Simulation summary

Q: What does DFT-PBEsol give for ZrSiC2 in P3m1 (biaxially strained by +2% in the (0001) plane)?
A: The a-axis length is 3.380 angstrom, the length of lattice vector c is 10.90 angstrom, the ρ is 4.414 g/cm³, the nearest-neighbor distance averaged over all atoms is 1.985 angstrom, the min. Zr–1NN distance is 2.114 angstrom and the maximum first-shell Zr–neighbour separation r_max is 2.243 angstrom.

Q: What does Stillinger-Weber (force field) give for HgZnSeTe in R3m?
A: The arithmetic mean of the Voigt and Reuss shear moduli is 19.12 GPa, the VRH-averaged elastic modulus E is 51.44 GPa, the elastic tensor component C11 is 77.15 GPa, the elastic tensor component C12 is 41.49 GPa, the elastic tensor component C13 is 42.46 GPa and the elastic tensor component C33 is 94.36 GPa.

Task: estimate the LAK result for SiGe in P3m1 (biaxially strained by +1.6% in the (0001) plane).
Answer: calculated minimum direct band gap 0.807 eV

Q: What does DFT-PBEsol give for Cd4HgSe5 in R3m?
A: The atomic volume is 28 Å3/atom.

Q: What does vdW-DF2 give for Ba2RuNbO6 in P4/mmm (+3% (110) biaxial strain, out-of-plane dimension fixed)?
A: The density of states N(E) averaged over approximately E_F ± 0.2 eV is 0.301 states/eV per atom, the spin polarization near E_F is -39.08 %, the max. atomic spin moment m_s is 0.921 μB, the strain-induced change in total energy is 24.53 meV per atom and the mean in-plane stress σ_∥ (positive = tensile) is 8.253 GPa.

Q: What does LAK give for Hf2Ti2CN3 in R3m (biaxially strained by +2% in the (0001) plane)?
A: The density of states N(E) averaged over approximately E_F ± 0.2 eV is 0.372 states/eV per atom.

Q: What does DFT-PBEsol give for SnGe in I-4m2 (under an applied pressure of 2 GPa)?
A: The volumetric strain is -2.736 %.

Task: estimate the rev-vdW-DF2 result for rhombohedral WS2 (biaxially strained by +1% in the (10-10) plane).
Answer: strain-induced change in total energy 1.463 meV per atom and mean in-plane stress σ_∥ (positive = tensile) 1.400 GPa

Q: What does MACE-MPA-0+D3(BJ) (machine-learned potential) give for In2Ga2AlSb5 in R3m (+1.5% (0001) biaxial strain, out-of-plane dimension fixed)?
A: The lowest zone-centre optic mode frequency (negative when imaginary) is 28.27 cm-1.

Task: estimate the DFT-PBE result for TaNbV2O8 in P-1 (without spin polarization).
Answer: density of states N(E) averaged over approximately E_F ± 0.4 eV 0.767 states/eV per atom and energy relative to the solution obtained from ferromagnetic initial spins 436.4 meV per V atom

Task: estimate the DFT-PBEsol result for PdNiGeSi in Pmm2.
Answer: calculated energy gap 0.0 eV

Q: What does DFT-PBEsol give for CdZnSSe in P3m1?
A: The reciprocal of the direction-averaged inverse hole effective mass is 0.294 m_0.